Computed values

Task: estimate the r²SCAN result for Ca3Pt2Ga3 (Cmcm).
Answer: cell volume per atom 21.7 Å^3/atom

Task: estimate the r²SCAN result for ZrRuIrAl (F-43m).
Answer: cell volume per atom 15.5 Å^3/atom

Q: What does r²SCAN+rVV10 give for C12H4Cl8CrN2 (C2/c)?
A: The cell volume per atom is 15.8 Å^3/atom.

Task: estimate the r²SCAN result for CaLa2Mg6 (P6/mmm).
Answer: cell volume per atom 28.7 Å^3/atom

Task: estimate the r²SCAN+rVV10 result for CsBePuSe3 (P21/m).
Answer: cell volume per atom 30.8 Å^3/atom

Q: What does r²SCAN give for ZrCo6Al5 (Cmmm)?
A: The cell volume per atom is 12.3 Å^3/atom.

Task: estimate the r²SCAN result for Ca2Ni4Sb3As (P-4m2).
Answer: cell volume per atom 18.9 Å^3/atom

Q: What does r²SCAN give for LaAc(AsO4)2 (I-4m2)?
A: The cell volume per atom is 15.6 Å^3/atom.